DFT results

[HSE06-D3(BJ)//r2SCAN+rVV10] SnF4 bulk in I4/mmm, etch reaction SnF4(s) + Hacnac(g) → SnF3(acnac)(g) + HF(g) (acnac = 4-iminopent-2-en-2-olate) (remark: only r2SCAN+rVV10 has a lab check's verdict): energy change of the overall reaction per etched atom = 1.06 eV
[RPBE] Ar at the Σ9 (114)[1-10] symmetric tilt grain boundary in bcc Mo, one solute atom per 0.84 nm² (remark: only its sign in r2SCAN was checked against measurements): Δ(2γ_int) per solute atom in the Rice-Wang model, solute at its most stable site on either fracture surface (negative = embrittling) = -5.94 eV
[r2SCAN on PBEsol geometries] Ti30Si45N25 in the amorphous state, liquid-quenched (remark: a learned potential made the glass): estimated proportion of the projected density of states (PDOS) at EF due to Ti = 79 %, estimated proportion of the projected density of states (PDOS) at EF due to Si = 15 %, estimated proportion of the projected density of states (PDOS) at EF due to N = 6 %
[r2SCAN ΔSCF on r2SCAN+rVV10 geometries] hydroxylated (-111) surface of monoclinic HfO2 with 2.3 terminal and 2.3 bridging OH groups per nm², O atom (in C8H19HfO3; bonded to C and Hf, and to Hf of the surface) of the adsorbed product of the step O-Hf(OtBu)3* + H2O → O-Hf(OH)(OtBu)2* + tBuOH (earlier: Hf(OtBu)4 binds at O-H and loses OtBu as tBuOH), at a coverage of 0.76/nm² (remark: not checked against measurements; the product may have lower forms): core-level O 1s binding-energy shift (relative to O bonded to C and Hf in gaseous Hf(OtBu)4) = 0.49 eV, initial-state part of the O 1s shift (relative to O bonded to C and Hf in gaseous Hf(OtBu)4) = 1.56 eV, final-state (screening) part of the O 1s shift (relative to O bonded to C and Hf in gaseous Hf(OtBu)4) = -1.07 eV
[rev-vdW-DF2 on r2SCAN+rVV10 geometries] a-BN with sp² hybridization, reaction B-N + HCl → B-Cl + H-N of one molecule with one B-N bond, for cleavage of one 1.45 Å bond selected for a low transition-state energy, where the attacked B has 3 N neighbors and the departing N has 3 B neighbors, with angles of 112° and 115° to the bond at that N (remark: not checked against measurements; the glass is a bond-switching model): reactant complex energy with respect to the isolated molecule and the empty glass = -0.47 eV
[r2SCAN+rVV10] bare α-Al2O3 (0001) substrate, C atom (bonded to O and Co, and to O of the surface) of intact adsorbed dicobalt hexacarbonyl tert-butylacetylene, at a coverage of 0.73/nm² (remark: a bond of the surface opens): C-O bond distance = 1.24 Å, C-Co bond distance = 1.96 Å, C–O(surf) bond length = 1.36 Å, height above the topmost non-hydrogen atom of the adsorbate-free surface = 1.6 Å
[DFT-HSE06] cubic Y2O3 in Ia-3, Si on Y's site next to Si on Y's site, charge +1, spin 1/2, on the Y site with 6 O at a mean 2.28 Å and the Y site with 6 O at a mean 2.28 Å, about C1 symmetry, nucleus: Si with 4 O at 1.65 to 1.70 Å, part of the defect, 3.63 Å from the atom with the most spin (remark: this charge is never the stable one; the isotropic part lacks core polarization): ²⁹Si isotropic hyperfine coupling constant = -1.83 MHz, anisotropic part b of the silicon-29 hyperfine interaction (where A∥ = a + 2b) = -0.16 MHz
[ωB97X-D3(BJ)] transition state for the gas-phase abstraction reaction Al(CH3)2Cl + NH2 → Al(CH2)(CH3)Cl + NH3, on the doublet potential energy surface: imag. freq. (abs. value) = 1350 cm⁻¹, internuclear distance R(Al–N) of the additional bond between the two reactant fragments = 1.91 Å, Mayer bond order of the additional Al–N bond between the two reactants = 0.77, sum of Hirshfeld charges on the atoms of the first reactant = 0.05 e, spin density summed over the first reactant's atoms = 0.89
[DFT-r2SCAN] amorphous multicomponent oxide with In, Ga and Zn cations in a mole ratio of 4:1:1, 11 O atoms (those within 4 Å of the defect) at an O vacancy (charge +2; the missing O was bonded to 4 In; nearest metals In at 2.0 Å, In at 2.3 Å, In at 2.5 Å, In at 2.6 Å and In at 3.1 Å) (remark: not checked against measurements; a learned potential made the glass; includes a lasting rearrangement of the glass; without the cell's charged background, about 0.2 eV higher per unit of positive charge): mean initial-state ΔEB(O 1s) relative to the same atoms with no defect = 0.24 eV
[DFT-r2SCAN] cubic boron arsenide in F-43m, #216, Sc at the B position, total magnetic moment 1 μB for q = +1 and 0 μB for q = 0 (remark: it has rearranged away from the named sites; one charge would lose its carrier to a band; from an extrapolated curve; such values missed their lab check): Franck–Condon energy EFC in final charge state +1, from the ground-state geometry of initial charge state 0 = 0.28 eV, dimensionless Huang–Rhys coupling constant S for the defect relaxing in charge state +1 from its charge 0 geometry = 19
[RPBE + harmonic transition-state theory on rescaled r2SCAN geometries and vibrations] excess chlorine atom in a-TiN, averaged over cells, tunneling neglected (remark: not checked against measurements; the glass itself settled at a site, which makes this unsure; a most stable site has a host atom moved to another place, and a lower one may have been missed; one hop may have a higher saddle; an unconverged hop may be higher; mostly host atoms move at a saddle, so the prefactor is poor; a site's energy may be too low, if the glass itself settled; the chain of hops may not join up in DFT; for H in metallic glasses such barriers are mostly above the measured ones; a learned potential made the glass; may be off by several orders of magnitude): lg(D/(m²·s⁻¹)) at 25 °C = -71.4, lg(D/(m²·s⁻¹)) at 100 °C = -58.5, lg(D/(m²·s⁻¹)) at 400 °C = -35.6
[harmonic transition-state theory on optB88-vdW//rev-vdW-DF2] dissociation of adsorbed N2H4 into 2 adsorbed NH2 on Rh(111) at a Cp precoverage of 1.3 nm⁻², simulation cell of 1.57 nm² in the surface plane (remark: the same calculation in rev-vdW-DF2 missed its lab check on clean surfaces' barriers; any barrier to entering the layer is left out): base-10 logarithm of the reaction probability per incident gas molecule at 300 °C, if not blocked by the layer = 0.0